Calculated properties

Task: estimate the r2SCAN on r2SCAN+rVV10 geometries result for an O atom (bonded to H and C; donating an H bond to O) of intact adsorbed CF3COOH on dried amorphous SiO$_2$ surface with strained, exposed Si and a free OH density of 1.4 nm⁻² (surface concentration Γ = 0.69 nm⁻²) (remark: one small patch, and a learned potential made the glass; the surface is metastable, as it has a lower form; at best metastable, as a reacted form is lower).
Answer: ground-state QTAIM charge of O -1.22 e